Crystal & Space group & System & Functional & Remark & Result & lab value \\
\hline
tetragonal AgAsLi2S4 & I-42m & - & PET-MAD-S 1.6 (machine-learned potential) & without LO-TO splitting & highest Γ-point phonon frequency 400 cm⁻¹ & - \\
rhombohedral ordered TlGaSe1.5Te0.5 & R3m & +2.4% biaxial strain in the (0001) plane, other dimensions held & r2SCAN+D3(BJ) & - & energy difference ΔE with respect to the unstrained lattice 8.927 meV per atom; average in-plane stress (σxx + σyy)/2 (tensile > 0) 1.941 GPa & - \\
orthorhombic MoP4TaTi2 & Pmm2 & - & DFT-PBEsol & - & volume per atom 14.9 Å3/atom & - \\
chalcopyrite As2BeSn & - & - & DFT-r2SCAN & without LO-TO splitting & highest Γ-point phonon frequency 517 cm⁻¹ & - \\
rhombohedral ordered ZnS0.25Se0.75 & R3m & - & PET-MAD-S 1.6 (machine-learned potential) & - & volume per atom 21.9 Å3/atom & - \\
orthorhombic ordered Al0.25In0.25Ga0.5As0.75Sb0.25 & Amm2 & - & DFT-r2SCAN & - & highest phonon frequency at q = 0 for the cell used in the calculation 323.7 cm⁻¹; mixing energy relative to In2Ga2As3Sb and Al2Ga2As3Sb in the Amm2 structure 27.64 meV per atom & - \\
monoclinic ordered In0.75Ga0.25P0.5Sb0.5 & C2 & +3% biaxial strain in the (100) plane & DFT-PBEsol & without LO-TO splitting & highest Γ-point phonon frequency 319 cm⁻¹ & - \\
monoclinic CoCuMg2Zn2 & C2/m & - & DFT-HSE06 & - & lowest optical-branch frequency at the BZ center (negative for an imaginary mode) 92.06 cm⁻¹ & - \\
monoclinic AgHgMg2Zn2 & C2/m & - & DFT-r2SCAN & - & average DOS within approximately ±0.2 eV of the Fermi level 0.251 states/eV per atom & - \\
trirutile magnesium tantalate & - & +3% biaxial strain in the (001) plane, other dimensions held & DFT-PBEsol & - & εs 41.2 & unstrained MgTa2O6 (P42/mnm): static permittivity 28 (ceramic, 298 K) \\
orthorhombic Al5Ta3 & Cmmm & - & DFT-PBEsol & - & volume per atom 16.1 Å3/atom & - \\
tetragonal AuPdTi & I4mm & - & RPA@r2SCAN & doubtful: it includes the strain energy of another functional's geometry & E_f -0.62 eV per atom & - \\
Mg3SSe2 & Immm & - & DFT-PBEsol & - & volume per atom 19.3 Å3/atom & - \\
triclinic Bi4MgO8 & P-1 & +1% biaxial strain in the (001) plane & evGW0@r2SCAN & - & theoretical smallest direct gap 2.345 eV & - \\
rhombohedral BePb3STe3 & R3m & - & DFT-PBEsol & doubtful & εs 18.6 & - \\
Ba2Li3Ge & R-3m & - & DFT-PBEsol & without LO-TO splitting & highest Γ-point phonon frequency 313 cm⁻¹ & - \\
cubic AuGaZr & F-43m & -0.75% uniaxial strain along [001] & rMGGAC & - & theoretical bandgap energy 0.51 eV & - \\
tetragonal N4TaTi2Zr & I4/mmm & - & MACE-MPA-0 (machine-learned potential) & - & E_f -1.53 eV per atom & - \\
Hf2ZrGa3Al6 & Fmmm & - & r2SCAN+SOC & - & average DOS within approximately ±0.4 eV of the Fermi level 0.287 states/eV per atom & - \\
orthorhombic magnesium selenide & Pmmn & - & HLE17 & - & theoretical bandgap energy 3.65 eV & MgSe (zinc blende, F-43m): band gap 4.05 eV (300 K) \\
trigonal ordered Ba0.5Ca0.5ZnGe & P-3m1 & - & r2SCAN+SOC & - & average DOS within approximately ±0.2 eV of the Fermi level 0.169 states/eV per atom & - \\
tetragonal CdF2I2Rb2 & I4/mmm & -1.5% biaxial strain in the (001) plane & rev-vdW-DF2 & - & volume per atom 28.3 Å3/atom & - \\
rhombohedral FeKLu2O6 & R-3 & - & TPSSh & - & magnetic moment per atom 0.30 μB/atom & - \\
rhombohedral Cl6NaSr2Tl & R3 & - & DFT-r2SCAN & - & harmonic mean of the directional hole effective masses 8.864 m_e & - \\